Computed values

gaseous TaCl4(dmp), name: tetrachloro(3-dimethylaminopropyl)tantalum
functional: G0W0@ωB97X-D3(BJ)//ωB97X-D3(BJ)
remark: not checked against measurements
electron binding energy of occupied level 25, numbered downward from the highest with degenerate levels taken together: 25.1 eV
electron binding energy of occupied level 26, numbered downward from the highest with degenerate levels taken together: 29.6 eV

gaseous GaMe(NiPr2), name: (diisopropylamido)(methyl)gallium
functional: G0W0@ωB97X-D3(BJ)//ωB97X-D3(BJ)
remark: not checked against measurements
electron binding energy of occupied level 25, numbered downward from the highest with degenerate levels taken together: 27.3 eV